tetragonal Cs$_{2}$PdAuBr$_{6}$ (I4/mmm) by r2SCAN+rVV10 => unscreened plasma energy of free electrons 3.36 eV, least unscreened plasma energy over polarisations 1.53 eV, lowest plasmon 2.65 eV, width of clear window above plasmon 0.00 eV, plasmonic quality −ε1/ε2 at 633 nm 0.45, sunlight absorbed by an opaque piece 56 %